Computed values

When the lanthanum copper palladium oxide LaCu₃Pd₄O₁₂ in Im-3, #204 is calculated with r2SCAN+U, the (V_xx − V_yy)/V_zz at the O site is 0.83, the unsigned quadrupole coupling constant (QCC) of O is 8.62 MHz and the max. NQR freq. (O) is 2.34 MHz.

We ran r2SCAN meta-GGA on Li2ZrP2 in P-3m1 and found that its (V_xx − V_yy)/V_zz at the P site is 0.00.